Task: estimate the HSE06 on r²SCAN geometries result for an O atom (bonded to 2 In and 2 Zn; 2.73 Å from the defect) at interstitial H (charge -1; as a hydroxyl; nearest metals Zn at 2.4 Å, Zn at 2.5 Å, Zn at 2.5 Å, Zn at 2.5 Å and In at 3.1 Å) in a-InZnO (In:Zn = 1:2) (remark: such values missed their lab check; a learned potential made the glass; it may ionize in a larger cell; metals trap two of the electrons, and in HSE06 such forms are almost never as stable as charge +1; includes a lasting rearrangement of the glass).
Answer: ¹⁷O quadrupole coupling C_Q (eQV_zz/h) -2.10 MHz

Task: estimate the r2SCAN meta-GGA result for an O atom (bonded to 2 Ga at 1.80 to 1.81 Å) in amorphous 2:3:1 indium-gallium-zinc oxide (defect-free, quenched sample 5) (remark: such values missed their lab check; a learned potential made the glass).
Answer: ¹⁷O quadrupole coupling C_Q (eQV_zz/h) -4.80 MHz and asymmetry ηQ of the quadrupole coupling tensor 0.65

Q: What does HSE06 on r²SCAN geometries give for an O atom (bonded to 3 In and 1 Zn at 1.91 to 2.26 Å) in a-InZnO (In:Zn = 5:1) (defect-free, quenched sample 6) (remark: such values missed their lab check; a learned potential made the glass)?
A: The ¹⁷O quadrupole coupling C_Q (eQV_zz/h) is -1.89 MHz.

Task: estimate the r2SCAN meta-GGA result for an O atom (bonded to 2 In and 2 Zn; 3.81 Å from the defect) (the lower in coupling of 2 such) at an O vacancy (charge +2; the missing O was bonded to 1 In, 1 Ga and 1 Zn; nearest metals Zn at 1.8 Å, Ga at 2.0 Å, In at 2.6 Å, In at 3.3 Å and In at 3.4 Å) in amorphous 3:1:2 indium-gallium-zinc oxide (remark: such values missed their lab check; a learned potential made the glass; the structure isn't a minimum in HSE06).
Answer: ¹⁷O quadrupole coupling C_Q (eQV_zz/h) -3.10 MHz and asymmetry ηQ of the quadrupole coupling tensor 0.65

Q: What does r2SCAN meta-GGA give for an O atom (bonded to 2 In, 1 Ga and 1 Zn at 1.89 to 2.23 Å) in amorphous 2:1:1 indium-gallium-zinc oxide (defect-free, quenched sample 8) (remark: such values missed their lab check; a learned potential made the glass)?
A: The ¹⁷O quadrupole coupling C_Q (eQV_zz/h) is 2.37 MHz and the asymmetry ηQ of the quadrupole coupling tensor is 0.35.

Q: What does LAK on r²SCAN geometries give for an O atom (bonded to 2 Ga and 1 Zn; 3.92 Å from the defect) at an O vacancy holding two H (charge 0; as two H on metals; the missing O was bonded to 3 Ga; nearest metals Ga at 1.8 Å, Ga at 2.1 Å, Ga at 2.2 Å, Zn at 3.4 Å and Ga at 3.5 Å) in a-GaZnO (Ga:Zn = 2:1) (remark: such values missed their lab check; a learned potential made the glass)?
A: The ¹⁷O quadrupole coupling C_Q (eQV_zz/h) is 4.17 MHz.

Task: estimate the HSE06 on r²SCAN geometries result for an O atom (bonded to 1 In, 1 Ga and 1 Zn; 3.56 Å from the defect) at two interstitial H from a split H2 (charge 0; as one H on metal and a hydroxyl; the metals nearest to either H are Zn at 1.6 Å, Zn at 2.5 Å, In at 2.6 Å, In at 2.6 Å and In at 2.8 Å) in amorphous In-Ga-Zn oxide (In:Ga:Zn = 1:1:2) (remark: such values missed their lab check; a learned potential made the glass).
Answer: ¹⁷O quadrupole coupling C_Q (eQV_zz/h) 5.50 MHz

Q: What does HSE06 on r²SCAN geometries give for an O atom (bonded to 4 In; 3.30 Å from the defect) at interstitial H (charge -1; as H on metal; nearest metals In at 1.9 Å, In at 2.0 Å, In at 2.8 Å, In at 3.3 Å and In at 3.6 Å) in a-In2O3 (remark: such values missed their lab check; a learned potential made the glass; usually not the lowest form at this charge)?
A: The ¹⁷O quadrupole coupling C_Q (eQV_zz/h) is 2.72 MHz.

Task: estimate the HSE06 on r²SCAN geometries result for an O atom (bonded to 3 Ga; to 1 In and 2 Ga without the defect; 3.70 Å from the defect) at an O vacancy with one H 3.4 Å away (charge -1; as H on metal; the missing O was bonded to 3 In and 1 Ga; the metals nearest to the vacant site are Ga at 1.5 Å, Zn at 1.9 Å, Ga at 2.2 Å, Zn at 3.2 Å and Ga at 3.3 Å) in a-InGaZnO4 (remark: such values missed their lab check; a learned potential made the glass; metals trap two of the electrons, and in HSE06 such forms are almost never as stable as charge +1).
Answer: ¹⁷O quadrupole coupling C_Q (eQV_zz/h) 4.65 MHz

Task: estimate the HSE06 on r²SCAN geometries result for an O atom (bonded to 1 In and 2 Ga; 3.02 Å from the defect) at interstitial H (charge -1; as H on metal; nearest metals Ga at 1.5 Å, Ga at 2.7 Å, Ga at 2.8 Å, Ga at 2.9 Å and Ga at 3.1 Å) in a-InGaO (In:Ga = 1:5) (remark: such values missed their lab check; a learned potential made the glass; usually not the lowest form at this charge).
Answer: ¹⁷O quadrupole coupling C_Q (eQV_zz/h) 6.31 MHz

Q: What does LAK on r²SCAN geometries give for an O atom (bonded to 2 In and 2 Zn; 3.27 Å from the defect) at an O vacancy (charge 0; the missing O was bonded to 3 In; nearest metals In at 1.6 Å, In at 2.0 Å, In at 2.4 Å, Zn at 3.1 Å and In at 3.5 Å) in amorphous In-Zn oxide (In:Zn = 2:1) (remark: such values missed their lab check; a learned potential made the glass)?
A: The ¹⁷O quadrupole coupling C_Q (eQV_zz/h) is -1.49 MHz.

Q: What does HSE06 on r²SCAN geometries give for an O atom (bonded to 1 In and 2 Ga at 1.87 to 2.15 Å) in amorphous 1:4:1 indium-gallium-zinc oxide (defect-free, quenched sample 5) (remark: such values missed their lab check; a learned potential made the glass)?
A: The ¹⁷O quadrupole coupling C_Q (eQV_zz/h) is 3.36 MHz.

Q: What does LAK on r²SCAN geometries give for an O atom (bonded to 4 Zn; 3.91 Å from the defect) at interstitial H (charge -1; as H on metal; nearest metals Zn at 1.7 Å, Ga at 1.7 Å, Zn at 2.5 Å, Zn at 2.9 Å and Zn at 3.1 Å) in amorphous 1:3:6 indium-gallium-zinc oxide (remark: such values missed their lab check; a learned potential made the glass; usually not the lowest form at this charge)?
A: The ¹⁷O quadrupole coupling C_Q (eQV_zz/h) is 2.37 MHz.

Task: estimate the LAK on r²SCAN geometries result for an O atom (bonded to 2 In and 2 Zn; 3.79 Å from the defect) at an O vacancy (charge 0; the missing O was bonded to 1 In and 3 Zn; nearest metals Zn at 1.5 Å, Zn at 2.0 Å, Zn at 2.4 Å, In at 2.5 Å and Zn at 3.1 Å) in a-InZnO (In:Zn = 1:5) (remark: such values missed their lab check; a learned potential made the glass).
Answer: ¹⁷O quadrupole coupling C_Q (eQV_zz/h) 2.00 MHz

Task: estimate the HSE06 on r²SCAN geometries result for an O atom (bonded to 2 In and 1 Ga; 2.88 Å from the defect) at an O vacancy (charge 0; the missing O was bonded to 1 In and 2 Ga; nearest metals Ga at 1.4 Å, In at 1.9 Å, Ga at 2.2 Å, In at 3.6 Å and Ga at 3.7 Å) in a-InGaO (In:Ga = 1:1) (remark: such values missed their lab check; a learned potential made the glass).
Answer: ¹⁷O quadrupole coupling C_Q (eQV_zz/h) 5.95 MHz

Q: What does r2SCAN meta-GGA give for an O atom (bonded to 1 Ga and 2 Zn; 2.83 Å from the defect) at an O vacancy holding one H (charge +1; as H on metal; the missing O was bonded to 2 Ga and 1 Zn; nearest metals Ga at 1.8 Å, Ga at 1.9 Å, Zn at 2.6 Å, Zn at 2.9 Å and Ga at 3.3 Å) in amorphous Ga-Zn oxide (Ga:Zn = 1:1) (remark: such values missed their lab check; a learned potential made the glass; the sign means little, as η is near 1)?
A: The ¹⁷O quadrupole coupling C_Q (eQV_zz/h) is 3.91 MHz and the asymmetry ηQ of the quadrupole coupling tensor is 0.95.

Task: estimate the HSE06 on r²SCAN geometries result for an O atom (bonded to 1 In and 3 Zn; to 1 In and 2 Zn without the defect; 3.05 Å from the defect) at interstitial H (charge -1; as H on metal; nearest metals Zn at 1.5 Å, Zn at 1.8 Å, Zn at 1.9 Å, Zn at 2.9 Å and Zn at 3.4 Å) in amorphous 2:1:3 indium-gallium-zinc oxide (remark: such values missed their lab check; a learned potential made the glass; usually not the lowest form at this charge; includes a lasting rearrangement of the glass).
Answer: ¹⁷O quadrupole coupling C_Q (eQV_zz/h) 3.34 MHz

Q: What does HSE06 on r²SCAN geometries give for an O atom (bonded to 1 In, 1 Ga and 2 Zn; 3.85 Å from the defect) at interstitial H (charge -1; as a hydroxyl; nearest metals Ga at 2.3 Å, Zn at 2.5 Å, Zn at 3.0 Å, In at 3.2 Å and Zn at 3.4 Å) in amorphous 1:3:2 indium-gallium-zinc oxide (remark: such values missed their lab check; a learned potential made the glass; metals trap two of the electrons, and in HSE06 such forms are almost never as stable as charge +1)?
A: The ¹⁷O quadrupole coupling C_Q (eQV_zz/h) is 3.99 MHz.

Task: estimate the HSE06 on r²SCAN geometries result for an O atom (bonded to 2 In and 1 Zn at 1.92 to 2.08 Å) in amorphous In-Ga-Zn oxide (In:Ga:Zn = 3:2:1) (defect-free, quenched sample 7) (remark: such values missed their lab check; a learned potential made the glass).
Answer: ¹⁷O quadrupole coupling C_Q (eQV_zz/h) 6.90 MHz

Q: What does HSE06 on r²SCAN geometries give for an O atom (bonded to 3 In and 1 Zn; 3.43 Å from the defect) at an O vacancy (charge 0; the missing O was bonded to 2 In and 2 Zn; nearest metals In at 1.6 Å, In at 1.9 Å, Zn at 2.3 Å, Zn at 2.7 Å and Zn at 2.9 Å) in amorphous 5:1:6 indium-gallium-zinc oxide (remark: such values missed their lab check; a learned potential made the glass; the sign means little, as η is near 1)?
A: The ¹⁷O quadrupole coupling C_Q (eQV_zz/h) is -1.87 MHz.

Q: What does r2SCAN meta-GGA give for an O atom (bonded to 1 Ga and 3 Zn; 2.82 Å from the defect) at an O vacancy holding one H (charge +1; as H on metal; the missing O was bonded to 2 Ga and 1 Zn; nearest metals Ga at 1.7 Å, Zn at 2.0 Å, Ga at 2.9 Å, Zn at 3.1 Å and Ga at 3.4 Å) in a-GaZnO (Ga:Zn = 1:5) (remark: such values missed their lab check; a learned potential made the glass)?
A: The ¹⁷O quadrupole coupling C_Q (eQV_zz/h) is -3.33 MHz and the asymmetry ηQ of the quadrupole coupling tensor is 0.22.

Task: estimate the LAK on r²SCAN geometries result for an O atom (bonded to 1 In and 2 Ga; 3.81 Å from the defect) at interstitial H (charge -1; as H on metal; nearest metals In at 1.8 Å, Ga at 2.3 Å, Ga at 2.5 Å, In at 3.0 Å and In at 3.1 Å) in a-InGaO (In:Ga = 1:2) (remark: such values missed their lab check; a learned potential made the glass; usually not the lowest form at this charge).
Answer: ¹⁷O quadrupole coupling C_Q (eQV_zz/h) -5.23 MHz

Task: estimate the LAK on r²SCAN geometries result for an O atom (bonded to 3 In and 1 Zn; 3.17 Å from the defect) at an O vacancy (charge +2; the missing O was bonded to 2 In and 2 Zn; nearest metals Zn at 2.2 Å, In at 2.3 Å, In at 2.5 Å, Zn at 2.5 Å and In at 3.4 Å) in amorphous 10:1:1 indium-gallium-zinc oxide (remark: such values missed their lab check; a learned potential made the glass).
Answer: ¹⁷O quadrupole coupling C_Q (eQV_zz/h) -1.54 MHz

Q: What does LAK on r²SCAN geometries give for an O atom (of a hydroxyl; neighbours Zn at 2.04 Å (which has 4 O), Zn at 2.14 Å (5 O), In at 2.21 Å (6 O); H at 1.015 Å; 1.01 Å from the defect) at interstitial H (charge -1; as a hydroxyl; nearest metals Zn at 2.3 Å, Zn at 2.5 Å, Zn at 2.7 Å, In at 2.7 Å and In at 2.7 Å) in a-InZnO (In:Zn = 1:3) (remark: such values missed their lab check; a learned potential made the glass; it may ionize in a larger cell; metals trap two of the electrons, and in HSE06 such forms are almost never as stable as charge +1)?
A: The ¹⁷O quadrupole coupling C_Q (eQV_zz/h) is -3.19 MHz and the asymmetry ηQ of the quadrupole coupling tensor is 0.39.